Computed values

## BaYb₂NiO₅, (100)-oriented film, ≈7 Å thick, Ni → Pt substitution at the outermost Ni sites
r²SCAN results
remark: 4f moments left out
maximum local spin moment: 1.525 Bohr magnetons

## niobium monoboride (NbB) (No. 225)
WC results
electronic density of states near the Fermi level (within about 0.4 eV): 0.228 states/eV per atom

## barium diselenite (BaSe₂O₅) (No. 15), nanosheet, 1 ML
HSE06+D3 results
cleaving energy: 0.25 J/m2

## MnCoO₄(110) surface (No. 74), t_film = 4.0 Å
GGA-PBEsol results
net magnetic moment μ: 0.33 μB/atom

## FeNi₂(001) surface (No. 63), t_film = 8.7 Å
r²SCAN results
mean NN distance: 2.435 Å
film thickness t from the outermost nuclear positions: 7.111 Å
shortest nearest-neighbor distance: 2.400 Å

## lithium borohydride phase III, B-site Ge, 1 of 8 replaced
DFT-LDA results
calculated widest band gap in the vicinity of the Fermi level: 2.793 eV
calculated energy of the lowest unoccupied state relative to the highest occupied state: 0.032 eV

## Mg₃Nb₆O₁₁ (No. 164), Nb-site Gd, 1 of 12 replaced
SevenNet-l3i5 (machine-learned potential) results
ΔE_sub: -0.61 eV

## Ti₃WAl₂C₂ (No. 156)
HSE03 results
calculated energy gap: 0.00 eV

## dimagnesium carbide (Mg₂C) (No. 225), (111) surface, t_film = 9.4 Å
HSE12s results
ionization potential: 3.19 eV

## Sr₃Rh₂Zn (No. 167), Sr-site La, 1 of 12 replaced
GGA-PBEsol results
electronic density of states near the Fermi level (within about 0.4 eV): 0.461 states/eV per atom

## CsRbPtC₂(11-20) surface (No. 156), t_film = 5.5 Å
rev-vdW-DF2 results
ionization potential: 1.42 eV

## Rb₂FeI₄ (No. 4), neutral I vacancy defect (site 3 of 4), 28-site supercell
HSE results
net spin magnetisation per cell: 15 Bohr magnetons
maximum local spin moment: 3.571 Bohr magnetons

## GaAlBAs₃ (No. 44), neutral Al antisite on the Ga site, 54-site supercell
HSE results
calculated widest band gap in the vicinity of the Fermi level: 1.591 eV
calculated energy of the lowest unoccupied state relative to the highest occupied state: 1.591 eV

## Rb2BaCd2Se3S (Cm)
HSE results
enthalpy of formation: -1.28 eV per atom

## CrCu8 (I4/mmm), (100) surface, 7.6 Å film
GGA-PBEsol results
remark: doubtful: the result may have an error that comes from the set-up or the analysis
maximum local spin moment: 3.109 Bohr magnetons

## Y₅CuGa₄(110) surface (No. 123), t_film = 4.9 Å
PET-MAD-S 1.6 (machine-learned potential) results
surface energy γ: 1.07 J/m2

## ε-ditungsten carbide, C-site Br (site 1 of 2), 1 of 9 replaced
GGA-PBEsol results
ΔE_sub: 7.37 eV

## Fe₃Co₄PdB₈ (No. 1)
GGA-PBEsol results
calculated energy gap: 0.00 eV

## CaB2SnO6 (R-3), neutral Ca vacancy, 40-atom cell
r²SCAN results
net spin magnetisation per cell: 2 Bohr magnetons
maximum local spin moment: 0.130 Bohr magnetons

## Sr2Ga2Ge (C2/m), neutral Sr interstitial, 30-atom cell
DFT-LDA results
electronic density of states near the Fermi level (within about 0.4 eV): 0.388 states/eV per atom

## SrBi₂O₆ (No. 162), Sr-site Ba, 1 of 6 replaced
r2SCAN+SOC results
calculated widest band gap in the vicinity of the Fermi level: 1.822 eV
calculated energy of the lowest unoccupied state relative to the highest occupied state: 1.822 eV
expt.: undoped SrBi2O6 (P-31m): optical gap = 1.93 eV (diffuse reflectance)

## KScSe₂, (11-20)-oriented film, thickness ≈ 14 Å, indices referred to the ordered cell
r²SCAN results
electron affinity (EA): 2.84 eV

## V₆Co₅Ir (No. 71)
HSE results
net magnetic moment μ: 1.00 μB/atom

## K2MgCoH6 (P-3m1), (11-20) surface, 8.6 Å film
DFT-LDA results
electronic density of states near the Fermi level (within about 0.2 eV): 0.336 states/eV per atom

## Ba2BiTaO6 (R-3), Y substituting for Ta, 1 in 4
HSE results
remark: doubtful
net spin magnetisation per cell: 2 Bohr magnetons

## BaAgO₂ (No. 123)
DFT-LDA results
electronic density of states near the Fermi level (within about 0.4 eV): 0.258 states/eV per atom

## BaAg₂VS₄ (No. 23)
GGA-PBEsol results
bulk modulus B0: 46 GPa

## AuCu8 (I4/mmm), (110) surface, 10.9 Å film
HSE results
calculated energy gap: 0.00 eV

## Cu₃VS₄ (No. 121), neutral Cu vacancy defect (site 1 of 2), 32-atom supercell, referenced to the pure elements
vdW-DF2 results
remark: doubtful: it includes the strain energy of another functional's geometry
defect formation energy: 0.10 eV

## ordered Ta₀.₅Nb₀.₅MoS₃.₅Se₀.₅ (No. 8)
r2SCAN+D3(BJ) results
electronic density of states near the Fermi level (within about 0.4 eV): 0.448 states/eV per atom
excess enthalpy over a mechanical mixture of Cm Ta₂Mo₂S₇Se and Cm Nb₂Mo₂S₇Se: 0.834 meV per atom

## Ag3Sn (P63/mmc)
MGGAC results
electronic density of states near the Fermi level (within about 0.4 eV): 0.256 states/eV per atom

## CaAu₂GaAl, (100)-oriented film, ≈8 Å thick, Al → Mg substitution at the outermost Al sites
GGA-PBEsol results
electronic density of states near the Fermi level (within about 0.2 eV): 0.579 states/eV per atom